| compound | case | method | remark | ΔEB(O 1s, initial state) with respect to the pristine-film O average [eV] | ΔEB(O 1s, initial state) with respect to the same site in the defect-free cell [eV] |
|---|---|---|---|---|---|
| low-density amorphous structure of InGaZnO4 at 5.24 grams per cubic centimetre | O atom (bonded to 2 In, 1 Ga and 1 Zn; 2.87 Å from the defect) at interstitial H (charge -1; as H on metal; nearest metals Zn at 1.8 Å, In at 1.9 Å, Zn at 2.7 Å, Ga at 2.7 Å and In at 2.8 Å) | r2SCAN | not checked against measurements; a learned potential made the glass; usually not the lowest form at this charge; includes a lasting rearrangement of the glass; without the cell's charged background, about 0.2 eV higher per unit of positive charge; with the core hole its sign may differ | -0.39 | 0.11 |